Simulation summary

Compound & Space group & Method & Volume [Å³/atom] \\
\hline
vacancy-ordered double perovskite Rb$_2$TeBr$_6$ & Fm$\bar{3}$m & vdW-DF2 & 37.7 \\